First-principles data

LDA gives Pb2Si2CGe3 [Cmm2] a cell volume per atom of 22 Å³/atom. r²SCAN gives Sr3RuFe2O9 [P-3m1] (biaxially strained by -0.5% in the (11-20) plane) an a-axis lattice constant of 5.482 Å, a unit-cell edge length c of 6.718 Å, a calculated density of 5.861 g/cm³, an average nearest-neighbor distance ⟨dNN⟩ of 2.095 Å, a shortest bond length from Sr to its first coordination sphere of 2.734 Å and a distance from strontium to the furthest atom in its first coordination sphere of 2.757 Å.